compound & space group & system & theory & remark & result \\
\hline
Al-for-Si substitution in the near-interface region of SiO2 on polar-oriented 4H-SiC & - & 1.4 Å into the 4H-SiC from interface 2, the C face, (000-1), of 4H-SiC against SiO2, at a site bonded to 4 C, Fermi level at the VBM of 4H-SiC, against fcc Al and Si & HSE06 & one site in one model; a hybrid's energy for a metal is a doubtful reference; not checked against measurements & formation energy (charge 0) 1.77 eV; formation energy (charge -1) 2.67 eV \\
(2×1) Si(100) with one hydrogen atom chemisorbed on each atom of the surface dimers & - & etch step (*Si)2(*SiH)Si• + Cl2(g) → (*Si)2(*SiH)SiCl + Cl(g) (the dangling bond taking Cl from Cl2), 1.18 nm² surface cell & rev-vdW-DF2//r2SCAN+rVV10 & not checked against measurements; without the halogen atom's spin-orbit coupling & adsorption energy before reaction (negative if bound) -0.34 eV \\
the reaction Rh(EtCp)(cod)* → Rh(cyclo[CCH2CH2CHCHCH2CH2CH])(EtCp)* + H* on Rh(211) & - & cod: 1,5-cyclooctadiene & harmonic transition-state theory on rev-vdW-DF2 & this method missed its lab check on barriers; an adsorbate's ring lies on the surface, and has nearly left its metal & log10 of the forward rate constant in s⁻¹ (200 °C) 8.9; log10 of the forward rate constant in s⁻¹ (300 °C) 9.6; log10 of the forward rate constant in s⁻¹ (400 °C) 10.1; log10 of the backward rate constant in s⁻¹ (300 °C, per site at unit coverages) 4.3 \\
one Ca atom on free-standing monolayer 1H-MoTe2 with one Te vacancy in the upper face & - & at the transition state for passing through & r2SCAN+rVV10 & - & height above the sheet's mid-plane -1.13 Å; Bader charge of Ca 1.28 e; Hirshfeld moment of Ca 0.05 μB; net spin moment 0.0 μB; shortest Ca-Te distance 2.69 Å; shortest Ca-Mo distance 2.90 Å \\
a free-standing (001) film of 6 cation layers cut from polar orthorhombic (Pca21) Hf0.5Zr0.5O2 & - & polar axis c, Hf and Zr in alternate planes, 1×2 cell, with 2 × (OH⁻ added on the positive face and H⁺ added on the negative face), doped with 2 Sm for Hf and 1 O vacancy per 53 Å² cell, dopants in the outermost cation layer at the polarization's negative face & one-shot HSE06 on r2SCAN+rVV10 orbitals and geometries & not checked against measurements; includes a lasting rearrangement of the host & solution energy (taking up bixbyite Sm2O3 and giving off monoclinic HfO2) -0.489 eV per Sm \\
In-Ga-Zn oxide (amorphous, 3:1:2 metal atomic ratio) & - & O atom (bonded to 2 In, 1 Ga and 1 Zn; 3.24 Å from the defect) at an O vacancy holding two H (charge +2; as one H on metal and a hydroxyl; the missing O was bonded to 4 In; nearest metals In at 2.1 Å, In at 2.3 Å, In at 2.3 Å, In at 2.6 Å and Ga at 3.5 Å) & r2SCAN & not checked against measurements; a learned potential made the glass; without the cell's charged background, about 0.2 eV higher per unit of positive charge; with the core hole its sign may differ & initial-state O 1s binding-energy shift (relative to its element's mean in the defect-free film) -0.01 eV; initial-state O 1s binding-energy shift (relative to the same atom without the defect) -0.29 eV \\
beta-Si3N4 & P63/m & B on Si's site next to O on N's site, on the N site with 3 Si neighbours at a mean 1.73 Å, net spin 0 μB at charge 0 and 1 μB at charge -1 & DD-r2SCAN & one charge is never the lowest (negative U) & mass-weighted displacement ΔQ between the charge states (0/-1) 1.39 amu^½ Å; largest displacement of an atom between the charge states (0/-1) 0.36 Å \\
gas-phase proton-transfer reaction GeH2(NH2)2 + NH3 → GeH(NH2)3 + H2 & - & - & CCSD(T)//ωB97X-D3(BJ) & - & reaction enthalpy at 298 K -16.7 kJ/mol \\
polar orthorhombic (Pca21) HfO2 with Sn on 6.25% of the cation sites & - & clamped to the polar phase's (111) plane at +2% biaxial strain, in its own lowest orientation, one quasi-random Hf30Sn2O64 cell & r2SCAN+rVV10 & - & mean Bader charge of Sn 2.58 e; mean Bader charge of Hf 2.74 e; mean Bader charge of O -1.36 e \\
O vacancy near the interface of SiO2 on Si0.75Ge0.25(001) strained to Si & - & 2.0 Å into the amorphous SiO2 from interface 1, total charge 0, reaction: Si-Si + NH3 → Si-NH2 + H-Si & r2SCAN + transition-state theory with a kT/h prefactor & one path at one site in one model; an end point may not be fully relaxed; may include a change elsewhere in the stack; more than one step, with one saddle converged; not checked against measurements & log10 of the zero-point-corrected forward rate per second (at 125 °C) 2.4; log10 of the zero-point-corrected forward rate per second (at 400 °C) 6.9 \\
interstitial H at the coincidence interface of NiAl(110) with N-terminated wurtzite AlN(000-1) & - & one solute atom per 0.93 nm², matched at 8:11 surface cells, rotated by 12.4°, AlN strained by 3.7% and -2.7% & RPBE & not checked against measurements; an idealized interface, with no sites tried inside the AlN & segregation energy from an interstitial site in bulk NiAl (negative if bound) (most stable site) -0.77 eV \\
substitutional carbon (C_O) with additional hydrogen near the a-HfO2/a-InGa3Zn2O8 heterointerface & - & 6.8 Å into the a-InGa3Zn2O8 from interface 2 & HSE06 & one site in one model & net spin moment (charge state +3) 0.00 μB \\
interstitial N in the Cu(110) subsurface & - & N in its lowest-energy position at depths up to 2.15 Å, 1.8 atoms nm⁻² & rev-vdW-DF2 & a host atom moved far off its site & vibrational frequency of N in the fixed host (lowest of three modes) 238 cm⁻¹; vibrational frequency of N in the fixed host (middle of three modes) 358 cm⁻¹; vibrational frequency of N in the fixed host (highest of three modes) 554 cm⁻¹ \\
GaN & P63mc & Li on Ga's site at the threading mixed (a+c) dislocation, Burgers vector 1/3⟨11-23⟩, line along [0001], glide plane (1-100), lowest core structure found, one defect per 10.4 Å of line & dielectric-dependent r2SCAN hybrid on r2SCAN geometries & the same calculation in r2SCAN missed its lab check in Si; may not be converged with the cell's size & binding energy to the dislocation (positive if they attract, Fermi level at mid-gap, charge 0 at the core and -2 in the bulk) 2.70 eV \\
gas-phase protolysis Cu(acac)2 + H2O2 → Cu(acac)(OOH) + Hacac & - & Hacac: acetylacetone (enol), acac: acetylacetonate & collision-limit rate theory on ωB97M-V//ωB97X-D3(BJ) & this method missed its lab check on rates; no saddle was found, and the real rate may be far lower & log10 of an upper bound on the reaction probability per collision (100 °C, high-pressure limit) -9.1; log10 of an upper bound on the reaction probability per collision (200 °C, high-pressure limit) -6.8; log10 of an upper bound on the reaction probability per collision (300 °C, high-pressure limit) -5.3; log10 of an upper bound on the reaction probability per collision (400 °C, high-pressure limit) -4.2 \\
amorphous In-Zn oxide (In:Zn = 1:2) & - & O atom (bonded to 2 In and 2 Zn; 2.90 Å from the defect) at interstitial H (charge +1; as a hydroxyl; nearest metals Zn at 2.4 Å, Zn at 2.4 Å, Zn at 2.5 Å, Zn at 2.6 Å and In at 2.6 Å) & HSE06 on r2SCAN geometries & such values missed their lab check; a learned potential made the glass & quadrupole coupling C_Q of ¹⁷O -2.47 MHz \\